DFT results

Compound & Functional & Remark & Activation energy from the adsorbed reactant [eV] \\
\hline
the reaction cyclo[C(CCH)CHCH(O)CHCHCH]* → cyclo[C(CC)CHCH(O)CHCHCH]* + H* on Mo(111) & rev-vdW-DF2 & this method missed its lab check & 0.36 \\
CH2CH* dissociation into CH2* and CH* on Cu(111) & optB88-vdW//rev-vdW-DF2 & the same calculation in rev-vdW-DF2 missed its lab check & 1.68 \\
elementary step SiIN(CH3)2* + * → N(CH3)2* + SiI* on Si-terminated TaSi2(10-12) & r2SCAN+rVV10//rev-vdW-DF2 & the same calculation in rev-vdW-DF2 missed its lab check & 0.45 \\
CHC* → CH* + C* on Co/Si-terminated CoSi2(110) & rev-vdW-DF2 & this method missed its lab check & 1.70 \\